{"formula": "tetragonal BiFeO3", "xc": "r²SCAN linear response, mean field", "mean-field Néel temperature T_N from linear-response theory [K]": 674}
{"formula": "SrMnO2", "sg": "P3121", "xc": "r²SCAN+U", "formation energy [eV/atom]": -2.47}